| Formula | Case | Functional | Remark | ⁹³Nb Fermi contact hyperfine coupling a_iso [MHz] |
|---|---|---|---|---|
| m-HfO2 | F at an interstitial site paired with Nb substituting for Hf, charge -2, spin 1, about C1 symmetry, nucleus: Nb with 7 O at 2.07 to 2.33 Å, part of the defect and with the most spin | PBEsol on HSE06 geometries | transition-metal guests' couplings missed their lab check; much of the isotropic part may be the PAW potential's error; the PAW potential put a test molecule's isotropic part far off; the orbital term is left out, and may be large | -119 |